formula	space group	case	functional	remark	result	experiment
Nb6As5P	C2, no. 5	sulfur atom occupying an arsenic lattice site (SAs) (site 1 of 3), on 1 of 15 sublattice sites	rev-vdW-DF2	doubtful: it includes the strain energy of another functional's geometry	ΔE_sub -1.03 eV	-
Nb2CN	Imm2, no. 44	neutral vacancy on the niobium sublattice (VNb), 32-atom simulation cell, with respect to the elemental phases	SevenNet-0 (machine-learned potential)	-	defect formation energy 2.57 eV	-
GaPO4	I-4	(100) surface, 7.5 Å film	DFT (PBE)	-	average nearest-neighbor distance ⟨dNN⟩ 1.596 angstrom; slab thickness d between the centres of the outermost atoms 6.872 angstrom; smallest interatomic separation 1.465 angstrom	-
Ga4Al2As3P3	P1, no. 1	-	GW (G0W0 from PBEsol)	-	calculated band-gap energy 1.97 eV	-
TiVNb2O8	Immm	-	SevenNet-0 (machine-learned potential)	-	bulk modulus 157 GPa	-
wurtzite AlN	P6_3mc, no. 186	(11-20) facet, thickness t = 7.8 Å	DFT (PBEsol)	doubtful: it includes the strain energy of another functional's geometry	surface energy 2.39 J m-2	-
zinc-blende InP	F-43m, no. 216	(110) facet, thickness t = 6.3 Å	DFT (PBE)	-	surface energy 0.62 J m-2	surface energy = 0.86 J/m² (single crystal, (110) face, indentation bend fracture)
MgLa6Al	P4/mmm, no. 123	neutral vacancy on the magnesium sublattice (VMg), 32-atom simulation cell, with respect to the elemental phases	r2SCAN meta-GGA	-	defect formation energy 1.76 eV	-
Na3PS4	I-43m, no. 217	(001) facet, thickness t = 13.8 Å	DFT (PBEsol)	-	average nearest-neighbor distance ⟨dNN⟩ 2.341 angstrom; slab thickness d between the centres of the outermost atoms 12.90 angstrom; smallest interatomic separation 2.045 angstrom	-
IrCu5Al6	Pmmm	neutral Cu vacancy (next to 8 Al, 5 Cu and 1 Ir), 24-atom cell, from the pure elements	DFT-LDA	doubtful: it includes the strain energy of another functional's geometry	defect formation energy 0.37 eV	-
rock-salt TiN	Fm-3m, no. 225	-	RPBE	doubtful: it includes the strain energy of another functional's geometry	formation energy from the elements -1.50 eV per atom	formation enthalpy = -336.6 kJ/mol (face-centred cubic, 298 K)
MnHgTe2	R3m	(11-20) surface, 4.5 Å film	DFT (PBE)	not the ground state	magnetization M 1.25 μB/atom	-
TiNbCu2	P4mm, no. 99	-	WC	-	mean density of states in a window of roughly ±0.2 eV centred on EF 0.543 states/eV per atom; Fermi-surface average of vF 3.541 10⁵ m/s	-
Ag2Cu2Al	I4mm	(110) surface, 4.2 Å film	r2SCAN meta-GGA	doubtful: it includes the strain energy of another functional's geometry	surface energy 1.19 J m-2	-
Ti4AlC2As	P-6m2, no. 187	neutral vacancy on the aluminum sublattice (VAl), 32-atom simulation cell, with respect to the elemental phases	DFT (PBEsol)	-	defect formation energy 3.00 eV	-
zircon-type HfSiO4	-	(110) facet, thickness t = 7.0 Å	PBE0@PBE	-	calculated minimum direct band gap 6.738 eV	-